DFT results

crystal & symmetry & case & theory & remark & result & expt. \\
\hline
Mg4P6ON12 & I-43m, no. 217 & at T = 600 K & r²SCAN & - & 50% thermal conductivity accumulation frequency at 100 nm grain size 126 cm^-1; 90% thermal conductivity accumulation frequency at 100 nm grain size 377 cm^-1 & - \\
V4MnRh5 & P4/mmm & - & r2SCAN + spin-orbit coupling & - & μ_orb of Mn (spins ∥ c) 0.010 Bohr magnetons; orbital magnetic moment of manganese with spins along the a axis 0.013 Bohr magnetons & - \\
InPt2Ti2Sb & I-42d, no. 122 & n-type conduction & HSE06 + spin-orbit coupling & - & S (900 K, doping 1e+18 cm⁻³) -646 μV K⁻¹; S (900 K, doping 1e+19 cm⁻³) -573 μV K⁻¹; S (900 K, doping 1e+20 cm⁻³) -377 μV K⁻¹; S (900 K, doping 1e+21 cm⁻³) -188 μV K⁻¹ & - \\
P42/nmc HfO2(100) on I23 Bi12SiO20(110) & - & - & r2SCAN+rVV10 with HSE06 band edges & - & CBO (film relative to the substrate) 2.28 eV & - \\
PtNiLa2C & P4/mmm, no. 123 & - & r²SCAN & - & EFG V_zz (Pt) -0.25 ×10²¹ V/m²; Pt-site field-gradient asymmetry parameter 0.00 & - \\
MnW2B2 & P4/mbm, no. 127 & - & r2SCAN + spin-orbit coupling & - & MAE density -2.79 MJ/m³; magnetocrystalline energy -0.92 meV per magnetic atom & - \\
IrS2Br & R-3m & - & r2SCAN shifted to the HSE06 gap & - & coefficient of direct absorption for 589 nm light 1.6 per μm & - \\
Ir2Co3 & C2/m, no. 12 & - & r²SCAN & - & r.m.s. amplitude of vibration of cobalt parallel to the a axis at 298 K 0.066 Å; r.m.s. amplitude of vibration of cobalt parallel to the b axis at 298 K 0.068 Å; rms displacement of Co along c at 298 K 0.068 Å; r.m.s. amplitude of vibration of iridium parallel to the a axis at 298 K 0.064 Å; r.m.s. amplitude of vibration of iridium parallel to the b axis at 298 K 0.061 Å; rms displacement of Ir along c at 298 K 0.060 Å & - \\
AuPdLa4 & P4/mcc, no. 124 & - & r²SCAN & - & EFG V_zz (La) 10.9 ×10²¹ V/m²; La-site field-gradient asymmetry parameter 0.93; magnitude of the La quadrupole coupling constant 54.2 MHz; position of the highest-frequency peak in the lanthanum NQR spectrum 10.5 MHz & - \\
AuSiF6 & P-1, no. 2 & at T = 300 K & r2SCAN+rVV10 & - & heat-carrier mean free path (median) 14 nm; median relaxation time of heat-carrying phonons 6.4 ps & - \\
Ca3MoO6 & R-3 & neutral Mo vacancy, site 3a at 0 0 0, Mo-rich & r²SCAN & - & unrelaxed E_form 18.29 eV & - \\
Ir7Tm4Ge6 & Im-3m, no. 229 & - & r²SCAN & - & EFG V_zz (Ge) 0.32 ×10²¹ V/m²; magnitude of the Ge quadrupole coupling constant 1.53 MHz; position of the highest-frequency peak in the germanium NQR spectrum 0.255 MHz & - \\
Pt3RhMg2Si4 & P-4m2, no. 115 & - & r²SCAN & - & EFG V_zz (Rh) 2.12 ×10²¹ V/m² & - \\
Fe (elemental iron) & P63/mmc, no. 194 & - & r2SCAN + spin-orbit coupling & - & MAE density -0.28 MJ/m³; magnetocrystalline energy -0.021 meV per magnetic atom & Fe (Im-3m): magnetic anisotropy constant = 0.048 MJ/m³ (298 K) \\
C6H12O4 & P2/c & - & r2SCAN+rVV10 shifted to the HSE06 gap & - & direct absorption edge (α = 10 μm⁻¹) 9.31 eV & - \\
Ni5Ir2Zn & Fmm2 & - & r2SCAN + spin-orbit coupling & - & Ir orbital moment for magnetization along the b axis 0.056 Bohr magnetons; μ_orb of Ir (spins ∥ c) 0.098 Bohr magnetons & - \\
Au2IrMg4 & R-3m, no. 166 & - & r²SCAN & - & magnitude of the Au quadrupole coupling constant 71.6 MHz; position of the highest-frequency peak in the gold NQR spectrum 35.8 MHz & - \\
BiScO3(010)/CaZrO3(001) junction & - & - & r2SCAN+rVV10 & - & interface dipole barrier -0.38 eV & - \\
ScBiO4 & Cmmm, no. 65 & Sc self-interstitial (Sc_i), chemical potentials set by the host's decomposition products & r2SCAN with HSE06 band edges & - & formation energy (E_F = E_g/2) 1.23 eV & - \\
ThNCl (thorium nitride chloride) & P4/nmm, no. 129 & - & r²SCAN & - & h⁺ polaron eff. mass 3.2 m₀ & - \\
Sn2As2Te5 & P-3m1, no. 164 & - & r2SCAN + spin-orbit coupling & The undoped crystal's own electrons and holes change the coefficient by 10 μV/K or more up to 10¹⁹ per cm³ at 300 K, up to 10²⁰ at 600 K and up to 10²⁰ at 900 K, and the second set's often at heavier doping and lower temperature too. Those values hang on the gap, and on giving electrons and holes the same relaxation time. r2SCAN usually makes a gap too narrow & intrinsic thermopower at 900 K 42 μV K⁻¹ & - \\
LaCr2Si2C & P4/mmm & - & r2SCAN + spin-orbit coupling & - & μ_orb of Cr (spins ∥ c) 0.025 Bohr magnetons; orbital magnetic moment of chromium with spins along the a axis -0.002 Bohr magnetons & - \\
ordered Ba0.5Sr0.5O & R-3m, no. 166 & K-on-Ba substitution (KBa) & r2SCAN with HSE06 band edges & - & free-to-bound emission linewidth at 300 K (electron capture in charge state 0) 0.50 eV & - \\
TbBr (terbium monobromide) & R-3m, no. 166 & - & r2SCAN+rVV10 & 4f levels left out & formation energy relative to the convex hull 14 meV per atom; net magnetic moment excluding 4f moments 0.00 μB per formula unit & - \\